Simulation summary

ordered ZnGa1.5Al0.5O4 [R-3m] by r2SCAN => frequency of the lowest Γ-point optical mode (negative values denote imaginary frequencies) 134.0 1/cm, average electronic part of the relative permittivity 3.682, isotropically averaged refractive index n(λ → ∞) 1.919, n_e − n_o -0.021
Rh3CuAl4 [P4/mmm] by PBEsol => frequency of the lowest Γ-point optical mode (negative values denote imaginary frequencies) 93.81 1/cm